With r2SCAN+rVV10 with HSE06 band edges, we obtain for the point defect Rh(Ge) in Ge4SeS3 (P-1) (ordered alloy, 2i site coordinated by 2 S and 1 Se, mean distance 2.48 Å) (remark: a lower state may be missing; such peaks were too low in GaN) an emission maximum assuming radiative electron capture by a center of charge 0 of 0.56 eV.
With r2SCAN + T-matrix and Boltzmann transport, we obtain for the point defect Mn(Si) in 4H-SiC (4H, site Si_k, q = -1, 2S = 4, no phonon-carrier scattering, directional avg.) (remark: this method missed its lab check on dopants that give free carriers; the defect's scattering is probably a little low; leaves out scattering by the defect's spin or reorientation; rough, as its electronic state depends on the k-points; sensitive to a small gap between the defect's levels) a phononic thermal conductivity at room temperature with 1 × 10¹⁷ defects per cubic centimeter of 427 W m⁻¹ K⁻¹, a lattice thermal conductivity (LTC) with 1 × 10^18 defects/cm^3 at room temperature of 410 W m⁻¹ K⁻¹, a 300 K lattice thermal conductivity at a defect density of 1E19 cm-3 of 321 W m⁻¹ K⁻¹ and a κ_latt(300 K) at a defect concentration of 1×10²⁰ cm⁻³ of 169 W m⁻¹ K⁻¹.
With optB88-vdW on rev-vdW-DF2 geometries, we obtain for an ordered monolayer of the thiol C11H24OS (R-SH → RS* + H*, R = 11-hydroxyundecyl, H* on a surface anion) on clean GaN(10-10) surface (areal density 3.04 nm⁻², 1-molecule supercell) (remark: this kind of calculation missed its lab check; such changes were mostly too negative) a coating-induced work function change Δφ from the vacuum level shift under flat-band conditions of -0.55 eV.
Calculations on the reaction Si-O + CH3OH → Si-OCH3 + H-O of one molecule with one Si-O bond in a-SiO2 with OH:Si = 1:6 (Si36O75H6 cell) (product of attack on a representative 1.61 Å Si–O bond, attacked Si initially coordinated by 4 O, leaving O by 2 Si at 156° to that bond) with r2SCAN+rVV10 (remark: the glass is a bond-switching model) yield a r(Si_attacked–O_leaving) of 3.23 Å, a Si(attacked)–O(molecule) distance of 1.62 Å, a distance of the transferred hydrogen atom from the molecule's oxygen atom of 1.73 Å and a separation between the departing oxygen and the hydrogen being transferred of 0.98 Å.
Calculations on an O atom (neighbours Zn at 1.93 Å (which has 4 O), Zn at 1.97 Å (4 O), In at 2.11 Å (6 O), Zn at 2.11 Å (4 O)) in amorphous ternary oxide containing indium and zinc in a mole ratio of 1 to 1 (sample 5, generated by quenching, no defect introduced, smeared by 1 eV, energy axis anchored to the peak position measured for ZnO) with r2SCAN with half a core hole (remark: such values missed their lab check; a learned potential made the glass) yield an O K-edge absorption threshold (taken at a cross-section of 0.25 Mb) of 532.02 eV, a centre of gravity of the oxygen K-edge X-ray absorption spectrum over 528–548 eV of 538.64 eV, a position of the 1st of 2 absorption peaks at the O K edge of 536.6 eV and an E_peak (O K-edge XAS, 2nd of 2 peaks) of 538.3 eV.
Calculations on an ordered monolayer of the thiol C18H38S (R-SH → RS* + ½ H2, R = octadecyl) on bare Ti(0001) (4.49 molecules per nm², 1 per cell) with optB88-vdW on rev-vdW-DF2 geometries (remark: not checked against measurements; r2SCAN+rVV10's magnetism here may be an artefact; noisy by about 0.05 eV) yield a bare-surface work function Φ_0 of 4.58 eV.
With DFT (PBEsol), we obtain for the band of the antisymmetric deformation of CH3 bonded to N (mixed with the umbrella of CH3 bonded to N; the lower in wavenumber of 2 such; one mode per cell) at the reacting site after the step Ti(NMe2)4 → Ti(NMe2)3* + NMe2* on pristine Ir(111) slab (1.0 nm² supercell) (remark: not checked against measurements; the product may have lower forms) an infrared intensity I_⊥ (per cell, field perpendicular to the surface plane) of 0.0 km/mol.
Calculations on a single Ta adatom at an A step (with a square microfacet) of Au(111) with r2SCAN+rVV10 (remark: this method missed its lab check on metal adatoms; the adatom is metastable, as it's lower once it enters or rearranges the surface) yield an E_ads(step foot) relative to the gas-phase atom (negative = exothermic) of -5.977 eV.